First-principles data

Sn2SiGeO8 (space group P1); DFT-LDA (remark: doubtful: the cell and its end members may not have kept one structure); mixing enthalpy with respect to P21 SnSiO4 and P21 SnGeO4 46.71 meV atom⁻¹